ruarsite (RuAsS) (P21/c)
functional: r2SCAN
electron effective mass: 1.50 m_e

Cu2Y2Te (P-6m2)
functional: r2SCAN
remark: metallic, and in good metals electrons carry most of the heat
Wiedemann–Franz estimate of κe at T = 300 K: 16 W m⁻¹ K⁻¹
K/G: 3.81
longitudinal sound velocity: 4.04 km s⁻¹
transverse acoustic velocity: 1.78 km s⁻¹
mean sound velocity vm: 2.01 km s⁻¹
Debye temperature θD: 210 K
κph,min: 0.52 W m⁻¹ K⁻¹